optB88-vdW//rev-vdW-DF2 predicts that cyclo[C(CHC)CH(O)CHCHCH] adsorbed on Rh(100) (remark: the same calculation in rev-vdW-DF2 missed its lab check) has an E_f [CH4(g)/H2O(g)/H2(g) reference] of 6.88 eV.
r²SCAN+rVV10//rev-vdW-DF2 predicts that IrCp(CO) adsorbed on Ir(100) (remark: the same calculation in rev-vdW-DF2 missed its lab check; an adsorbate's ring lies on the surface, and has nearly left its metal) has a formation energy taking Ir(s), CH4(g), H2O(g) and H2(g) as the reference states of 5.28 eV.